DFT results

According to r²SCAN, a Cd(Ti) center in δ-titanium nitride (remark: not checked against measurements) has a relaxation volume of 6.9 Å³, a slope of the formation energy with tensile biaxial strain in the (001) plane of -200 meV/% and a slope of the formation energy with tensile strain under uniaxial stress along [100] of -82 meV/%.
According to PBEsol, a Co(W) center in alpha-tungsten (remark: this method missed its lab check) has a relaxation volume of -3.9 Å³, a slope of the formation energy with tensile biaxial strain in the (110) plane of 93 meV/% and a slope of the formation energy with tensile strain under uniaxial stress along [100] of 35 meV/%.
At the HSE06 level, a Fᵢ center in periclase (magnesium oxide) (at the lowest point of the migration energy curve) (remark: not checked against measurements) shows a relaxation volume (charge +1, Fermi level at the valence band top) of 15.1 Å³ and a relaxation volume (charge +1, Fermi level at the conduction band bottom) of 25.5 Å³.
At the HSE06 level, a Ni(Si) center in c-silicon (energetically preferred configuration in each charge state) (remark: the spin is unsure) shows a relaxation volume (charge -2, Fermi level at the valence band top) of -5.0 Å³, a relaxation volume (charge -2, Fermi level at the conduction band bottom) of 0.7 Å³, a slope of the formation energy with tensile biaxial strain in the (001) plane (charge -2, Fermi level at the valence band top, minimum over orientations) of 0 meV/%, a slope of the formation energy with tensile biaxial strain in the (001) plane (charge -2, Fermi level at the valence band top, maximum over orientations) of 58 meV/%, a slope of the formation energy with tensile strain under uniaxial stress along [110] (charge -2, Fermi level at the valence band top, minimum over orientations) of -42 meV/% and a slope of the formation energy with tensile strain under uniaxial stress along [110] (charge -2, Fermi level at the valence band top, maximum over orientations) of 42 meV/%.
At the PBEsol level, a Co(Cu) center in fcc copper (remark: this method missed its lab check) shows a relaxation volume of -1.2 Å³, a slope of the formation energy with tensile biaxial strain in the (111) plane of 16 meV/% and a slope of the formation energy with tensile strain under uniaxial stress along [100] of 2 meV/%.
According to r²SCAN, the V(S)–V(S) complex in sphalerite (zinc sulphide) (energetically preferred configuration in each charge state) (remark: not checked against measurements) has a relaxation volume (charge +2, Fermi level at the valence band top) of 4.0 Å³, a relaxation volume (charge +2, Fermi level at the conduction band bottom) of 22.7 Å³, a slope of the formation energy with tensile biaxial strain in the (001) plane (charge +2, Fermi level at the valence band top, minimum over orientations) of -57 meV/%, a slope of the formation energy with tensile biaxial strain in the (001) plane (charge +2, Fermi level at the valence band top, maximum over orientations) of 12 meV/%, a slope of the formation energy with tensile strain under uniaxial stress along [110] (charge +2, Fermi level at the valence band top, minimum over orientations) of -29 meV/% and a slope of the formation energy with tensile strain under uniaxial stress along [110] (charge +2, Fermi level at the valence band top, maximum over orientations) of 40 meV/%.
At the HSE06 level, an Au(Ga) center in IGZO (InGaZnO₄) (P2/m) (cation-ordered structure, lowest-energy configuration for each charge state) (remark: not checked against measurements) shows a relaxation volume (charge +1, Fermi level at the valence band top) of 9.6 Å³ and a relaxation volume (charge +1, Fermi level at the conduction band bottom) of 13.3 Å³.
At the RPBE level, the V(Ta)–Si(Ta) complex in bcc tantalum (at the lowest point of the migration energy curve) (remark: a rival form or path lies close; the same calculation in PBEsol missed its lab check) shows a relaxation volume of -14.1 Å³.